DFT results

wz-AlN:Zn,Si with 8.33% Zn and 8.33% Si as percentages of all cation sites ((0001) film at -2% biaxial strain, one quasi-random Al40Zn4Si4N48 cell) was studied in r2SCAN meta-GGA (remark: the same calculation in r2SCAN+rVV10 missed its lab check), where its high-frequency dielectric constant perpendicular to the c axis equals 4.27 and its high-frequency relative permittivity ε∞ along c equals 4.54.

Within DFT-LDA, anion-substituted WZ Al0.75Sc0.25N ([As] = 4.17% of anions) (stress-free, one quasi-random Al36Sc12N46As2 cell) (remark: the same calculation in r2SCAN+rVV10 missed its lab check) is found to have a high-frequency dielectric constant perpendicular to the c axis of 5.51 and a high-frequency relative permittivity ε∞ along c of 5.84.

wurtzite AlN with Sc on 25% of the cation sites, with the dopants filling whole columns along c (stress-free, Al36Sc12N48 cell) was studied in r2SCAN+rVV10 (remark: this method missed its lab check), where its high-frequency dielectric constant perpendicular to the c axis equals 4.81 and its high-frequency relative permittivity ε∞ along c equals 4.98.

wurtzite-structure GaN with an overall cation-site Sc fraction of 25% and the dopants placed only in every other basal plane (stress-free, Ga36Sc12N48 cell) was studied in DFT (PBEsol) (remark: the same calculation in r2SCAN+rVV10 missed its lab check), where its high-frequency dielectric constant perpendicular to the c axis equals 6.25 and its high-frequency relative permittivity ε∞ along c equals 6.29.

Within r2SCAN+rVV10, wz-GaN:Mg,Ti with 16.7% Mg and 16.7% Ti as percentages of all cation sites ((0001) film at -2% biaxial strain, one quasi-random Ga32Mg8Ti8N48 cell) (remark: this method missed its lab check) is found to have a high-frequency dielectric constant perpendicular to the c axis of 5.73 and a high-frequency relative permittivity ε∞ along c of 6.01.

Within r2SCAN+rVV10, wz-GaN:Zn,Zr with 16.7% Zn and 16.7% Zr as percentages of all cation sites ((0001) film at +2% biaxial strain, one quasi-random Ga32Zn8Zr8N48 cell) (remark: this method missed its lab check) is found to have a high-frequency dielectric constant perpendicular to the c axis of 6.21 and a high-frequency relative permittivity ε∞ along c of 6.30.

Within DFT-LDA, wz-GaN with Sc on 41.7% of all cation sites, added plane by plane to adjacent (0001) layers (stress-free, Ga28Sc20N48 cell) (remark: the same calculation in r2SCAN+rVV10 missed its lab check) is found to have a high-frequency dielectric constant perpendicular to the c axis of 6.35 and a high-frequency relative permittivity ε∞ along c of 6.38.

wz-GaN:Ca,Sn with 16.7% Ca and 16.7% Sn as percentages of all cation sites (stress-free, one quasi-random Ga32Ca8Sn8N48 cell) was studied in r2SCAN meta-GGA (remark: the same calculation in r2SCAN+rVV10 missed its lab check), where its high-frequency dielectric constant perpendicular to the c axis equals 6.02 and its high-frequency relative permittivity ε∞ along c equals 6.17.

GaN (wurtzite), Dy content 4.17% of cation sites (stress-free, one quasi-random Ga46Dy2N48 cell) was studied in DFT (PBEsol) (remark: the same calculation in r2SCAN+rVV10 missed its lab check), where its high-frequency dielectric constant perpendicular to the c axis equals 5.98 and its high-frequency relative permittivity ε∞ along c equals 6.15.

GaN (wurtzite) (stress-free) was studied in HSE06 hybrid DFT (remark: the same calculation in r2SCAN+rVV10 missed its lab check), where its high-frequency dielectric constant perpendicular to the c axis equals 5.08 and its high-frequency relative permittivity ε∞ along c equals 5.22.

wurtzite Al0.67Sc0.33N with Gd on 4.17% of the cation sites (stress-free, one quasi-random Al30Sc16Gd2N48 cell) was studied in DFT (PBEsol) (remark: the same calculation in r2SCAN+rVV10 missed its lab check), where its high-frequency dielectric constant perpendicular to the c axis equals 5.58 and its high-frequency relative permittivity ε∞ along c equals 5.86.

Within r2SCAN+rVV10, AlN (wurtzite), Ga content 16.7% of cation sites (stress-free, one quasi-random Al40Ga8N48 cell) (remark: this method missed its lab check) is found to have a high-frequency dielectric constant perpendicular to the c axis of 4.37 and a high-frequency relative permittivity ε∞ along c of 4.55.

Within DFT (PBEsol), GaN (wurtzite), Sc content 8.33% of cation sites ((0001) film at +2% biaxial strain, one quasi-random Ga44Sc4N48 cell) (remark: the same calculation in r2SCAN+rVV10 missed its lab check) is found to have a high-frequency dielectric constant perpendicular to the c axis of 6.13 and a high-frequency relative permittivity ε∞ along c of 6.22.

Within r2SCAN meta-GGA, wz-Al0.75Sc0.25N:Mg,Hf with 4.17% Mg and 4.17% Hf as percentages of all cation sites (stress-free, one quasi-random Al32Sc12Hf2Mg2N48 cell) (remark: the same calculation in r2SCAN+rVV10 missed its lab check) is found to have a high-frequency dielectric constant perpendicular to the c axis of 4.90 and a high-frequency relative permittivity ε∞ along c of 5.13.

ZnO (wurtzite), Mg content 66.7% of cation sites ((0001) film at -3% biaxial strain, one quasi-random Mg32Zn16O48 cell) was studied in r2SCAN meta-GGA (remark: the same calculation in r2SCAN+rVV10 missed its lab check), where its high-frequency dielectric constant perpendicular to the c axis equals 3.14 and its high-frequency relative permittivity ε∞ along c equals 3.24.

Within r2SCAN meta-GGA, GaN (wurtzite), Y content 16.7% of cation sites ((0001) film at -3% biaxial strain, one quasi-random Ga40Y8N48 cell) (remark: the same calculation in r2SCAN+rVV10 missed its lab check) is found to have a high-frequency dielectric constant perpendicular to the c axis of 5.61 and a high-frequency relative permittivity ε∞ along c of 5.89.